Calculations on HfGeMoN4 in P4122 with a learned potential, harmonic, on a structure that the potential relaxed and DFT didn't yield a MLIP-predicted lowest ω_opt(Γ) (< 0 if imaginary) of -200 cm-1, a highest Γ-point phonon frequency without LO-TO splitting (machine-learning potential) of 815 cm-1, a lowest vibrational wavenumber among modes that double the unit cell (machine-learned force field, negative when imaginary) of -197 cm-1, a most negative phonon frequency (MLIP, 0 if no imaginary modes) of -200 cm-1 and an upper limit of the phonon spectrum predicted by an ML potential of 815 cm-1.
With a learned potential, harmonic, on a structure that the potential relaxed and DFT didn't, we obtain for SrInO in P4/nmm a MLIP-predicted lowest ω_opt(Γ) (< 0 if imaginary) of 26 cm-1, a highest Γ-point phonon frequency without LO-TO splitting (machine-learning potential) of 426 cm-1, a lowest vibrational wavenumber among modes that double the unit cell (machine-learned force field, negative when imaginary) of -26 cm-1, a most negative phonon frequency (MLIP, 0 if no imaginary modes) of -28 cm-1 and an upper limit of the phonon spectrum predicted by an ML potential of 471 cm-1.